[GFN1-xTB (tight binding)] CoNiSi4 [#123], (001) biaxial strain, ε = -4.5%: lowest optical-branch frequency at the BZ center (negative for an imaginary mode) = 87.54 1/cm
[GGA-PBEsol] B4 ZnO, (0001) biaxial strain, ε = +3%: lowest optical-branch frequency at the BZ center (negative for an imaginary mode) = 95.50 1/cm
[DFT-LDA] RuRhCo2 [#156]: lowest optical-branch frequency at the BZ center (negative for an imaginary mode) = 130.4 1/cm
[GGA-PBE] ScGaO3 [#161], in the InGaO3 lattice: lowest optical-branch frequency at the BZ center (negative for an imaginary mode) = 133.9 1/cm
[Tersoff (force field)] GeSi3 [#160], (0001) in-plane biaxial strain of +3%, no out-of-plane cell relaxation: lowest optical-branch frequency at the BZ center (negative for an imaginary mode) = 139.7 1/cm
[PET-MAD-S 1.6 (machine-learned potential)] PbSrF4 [#166]: lowest optical-branch frequency at the BZ center (negative for an imaginary mode) = 67.04 1/cm
[PBE+D3(BJ)] 2H-SnS2 [P-3m1]: lowest optical-branch frequency at the BZ center (negative for an imaginary mode) = 200.0 1/cm, mean electronic dielectric constant ε∞ = 8.060; vs observed: electronic permittivity = 5.7 (along c, infrared reflectivity)
[GGA-PBE] rock-salt ScN [#225], (001) biaxial strain, ε = +3%: lowest optical-branch frequency at the BZ center (negative for an imaginary mode) = 183.9 1/cm
[SevenNet-l3i5 (machine-learned potential)] Ti3Ni3Ga2B [#38] (remark: doubtful: it relaxed to a cell whose proportions differ from the given one's by over 8%): lowest optical-branch frequency at the BZ center (negative for an imaginary mode) = 83.10 1/cm
[GGA-PBE] alpha-GeTe [#160]: lowest optical-branch frequency at the BZ center (negative for an imaginary mode) = 88.85 1/cm
[GGA-PBEsol] Sn3GeO8 [#65]: lowest optical-branch frequency at the BZ center (negative for an imaginary mode) = 108.8 1/cm
[rigid-ion Morse (force field)] SrCaZr2O6 [#123]: lowest optical-branch frequency at the BZ center (negative for an imaginary mode) = -176.3 1/cm
[PET-OMat-S (machine-learned potential)] AgFeNiAl [#216]: lowest optical-branch frequency at the BZ center (negative for an imaginary mode) = 121.0 1/cm
[DFT-LDA] Co2CCl2 [P-3m1]: lowest optical-branch frequency at the BZ center (negative for an imaginary mode) = 110.0 1/cm
[GGA-PBEsol] alpha-Si3N4, (10-10) biaxial strain, ε = -1.5%: lowest optical-branch frequency at the BZ center (negative for an imaginary mode) = 186.4 1/cm, mean electronic dielectric constant ε∞ = 4.312; vs observed: unstrained Si3N4 (amorphous): electronic permittivity = 4.2
[GGA-PBEsol] WVS4, 2D sheet, biaxially strained in plane by +1.6%: lowest optical-branch frequency at the BZ center (negative for an imaginary mode) = 144.4 1/cm
[PET-OMat-S (machine-learned potential)] Ge2Bi2Se2Te3 [#8]: lowest optical-branch frequency at the BZ center (negative for an imaginary mode) = -96.26 1/cm
[PET-MAD-S 1.6 (machine-learned potential)] MgAgZn2 [#225], under 8 GPa pressure: lowest optical-branch frequency at the BZ center (negative for an imaginary mode) = 143.6 1/cm
[PBEsol+D3(BJ)] BaAlSiH [P3m1], +3% biaxial strain in the (10-10) plane: lowest optical-branch frequency at the BZ center (negative for an imaginary mode) = 143.4 1/cm
[GGA-PBEsol] Pb2SnTiO6 [#38]: lowest optical-branch frequency at the BZ center (negative for an imaginary mode) = -48.73 1/cm
[r2SCAN+D3(BJ)] InGa4AlP6 [#146], (0001) biaxial strain, ε = -1%: lowest optical-branch frequency at the BZ center (negative for an imaginary mode) = 73.64 1/cm, mean electronic dielectric constant ε∞ = 8.891, n_avg (long-wavelength limit, mean over directions) = 2.982
[MACE-MPA-0 (machine-learned potential)] MgZrS3 [P1]: lowest optical-branch frequency at the BZ center (negative for an imaginary mode) = 50.99 1/cm
[r²SCAN] LuSc2N3 [#71]: lowest optical-branch frequency at the BZ center (negative for an imaginary mode) = 176.7 1/cm
[r²SCAN] wurtzite LaN: lowest optical-branch frequency at the BZ center (negative for an imaginary mode) = 94.34 1/cm